trirutile-type lithium hexafluorotitanate, ε_biax = +0.8% in the (100) plane by GGA-PBEsol => theoretical direct gap Eg,dir 4.550 eV
SrCaSnPbTe4 in P2/m, #10, +1% strain applied along the [010] axis by MVS => theoretical direct gap Eg,dir 1.874 eV